Simulation summary

[DFT-r2SCAN] Sn-for-Ru substitution at the Σ5 (310)[001] symmetric tilt grain boundary in RuAl of CsCl type, substitutional at a Ru site 0.6 Å from the GB plane, one solute per 0.84 nm² (remark: not checked against measurements): segregation energy relative to a substitutional site in bulk RuAl (negative = favorable segregation) = 0.21 eV